DFT results

## WMo2Si6(010) slab (space group Immm), slab thickness = 7.8 Å
PW91 results
remark: doubtful: it includes the strain energy of another functional's geometry
surface energy: 2.29 J/m²

## alpha-quartz SiO2(0001) slab, slab thickness = 7.3 Å
HSE06@PBE results
calculated band gap: 5.53 eV
experiment: bulk SiO2 (quartz, P3121): band gap = 9.0 eV (approximate)

## ordered Sn0.25Ge0.125Si0.625 (space group Cmm2), Si-site Ga (site 3 of 3), 1 of 20 replaced
GGA-PBE results
remark: doubtful: it includes the strain energy of another functional's geometry
substitution energy: 0.03 eV

## 3R-MoS2 (space group R3m), two-dimensional structure, 1 ML
LDA results
calculated smallest direct gap: 1.785 eV

## TaMoS4 (space group P-6m2), Mo-site Sb, 1 of 4 replaced
optB88-vdW results
remark: doubtful: it includes the strain energy of another functional's geometry
substitution energy: 5.05 eV

## rock-salt NaF (space group Fm-3m)
r²SCAN results
highest zone-centre vibration of the computed cell: 297.9 cm⁻¹

## ordered Hg0.5Zn0.5S (space group P3m1)
r²SCAN results
calculated widest gap near the Fermi level: 0.808 eV
calculated gap between filled and empty levels: 0.808 eV

## SnSi7Ge8 (space group F-43m)
GGA-PBE results
energy of formation: 0.07 eV per atom

## zinc-blende GaP(110) slab, slab thickness = 15.4 Å
GGA-PBE results
electron affinity: 4.13 eV
experiment: electron affinity = 3.45 eV (single crystal, (110) face, cleaved surface, approximate preliminary value, photoemission)

## KSbS2(001) slab (space group C2/c), slab thickness = 11.7 Å
r²SCAN results
surface energy: 0.16 J/m²

## RuCuAl (space group F-43m), Ga substituting for Al, 1 in 8
GGA-PBE results
substitution energy: 0.36 eV

## rock-salt NaCl (space group Fm-3m), neutral Na monovacancy, supercell size: 32 atoms, chemical potential limit: Cl-rich
SevenNet-l3i5+D3(BJ) (machine-learned potential) results
defect formation energy: 0.30 eV

## SnHfO3 (space group R-3), two-dimensional structure, 2L
rev-vdW-DF2 results
electron affinity: 2.62 eV

## ordered GeS0.25Se0.25Te0.5 (space group Pm), two-dimensional structure, 1 ML
rev-vdW-DF2 results
mean distance to the nearest neighbour: 2.599 Å
height between the outermost atoms: 8.707 Å
lattice constant a: 4.037 Å
lattice constant b: 4.305 Å

## ordered CdSe0.25S0.75 (space group P-43m)
SCAN results
energy of mixing from CdS and CdSe in the F-43m structure: 3.101 meV/atom

## InGaN2 (space group P3m1), (11-20) surface, 5.0 Å film
revPBE+D3(BJ) results
remark: doubtful: it includes the strain energy of another functional's geometry
surface energy: 1.77 J/m²